| Crystal | Symmetry | Functional | ΔH_f [eV per atom] |
|---|---|---|---|
| In2Al3As2Sb3 | #160 | mBEEF | -0.3 |
| SrHfCoAs2 | I-4m2 | vdW-DF2 | -0.7 |